Calculated properties

compound, space group, measured, method, remark, result
cubic Cu1 Ni1, "Pm-3m, no. 221", -, mTASK, -, density of electronic states g(E) within roughly 0.2 eV on either side of the Fermi level 1.331 states/eV per atom; average Fermi velocity 2.159 10⁵ m/s; electron spin polarization in an energy window around EF -82.73 %; largest local magnetic moment (spin contribution) 0.414 μ_B
Zr2Ti3VO2, Imm2, -, PBEsol+DMFT, -, maximum dynamically screened moment of a d shell in the paramagnetic state 0.393 μ_B; maximum instantaneous local moment of a d shell 1.956 μ_B; m*/m_band 1.232
tetragonal Al1 P1, "P4₂/mnm, no. 136", "Al1 P1 (cubic, F-43m): smallest direct gap = 3.6 eV (4.2 K, at Γ point)", DSH, -, calculated direct band gap 2.836 eV
cubic Ba1 K1 Na1 Sn1, "F-43m, no. 216", -, r²SCAN+D3(BJ), -, E_f -0.42 eV/atom
Te4Sb3AsI4, Cm, -, HSE06+D3(BJ), -, E_f -0.35 eV/atom
W4GeSi7, P4mm, -, PBEsol, without LO-TO splitting, top zone-centre optical mode 436 cm^-1
orthorhombic Mg3 Mo1 P4, "Pmn2₁, no. 31", -, HSE06, -, calculated direct band gap 1.440 eV
antiperovskite Ca₃NBi, "Pm-3m, no. 221", -, B3LYP, -, calculated band gap 1.59 eV